First-principles data

| compound | symmetry | case | functional | result |
|---|---|---|---|---|
| alpha-cuprous tetrachloroaluminate | - | neutral missing Cu atom, periodic cell with 24 atoms | r2SCAN | mean outward relaxation of the nearest neighbours around the defect 0.043 Å; displacement d_max of the most displaced host atom 0.091 Å |
| GeSiN₂O | P2₁ | (100)-oriented surface, film thickness 9.7 Å | PBE | ionization potential 6.73 eV |